First-principles data

compound  system  method  remark  absolute IR intensity A per cell (E-field perpendicular to the surface) [km/mol]
clean Si(001)-2×1  band of the symmetric Si-H stretch of SiH2 bonded to two Ge (one mode per cell) at the reacting site after the step SiH2(g) → SiH2* (at the two atoms of one dimer (bare Ge and bare Ge)), 2.4 nm² cell  PBEsol  not checked against measurements; the product may have lower forms  30
α-cristobalite SiO2(101) surface with 4.9 single silanol groups per nm²  band of the symmetric Si-O stretch of O bonded to C and Si (mixed with the skeletal bend at Si bonded to C and three O; one mode per cell) at the reacting site after the step O-H* + Si(nPr)(OMe)3 → O-Si(nPr)(OMe)2* + MeOH, 1.6 nm² cell  r²SCAN+rVV10  not checked against measurements; the product may have lower forms  25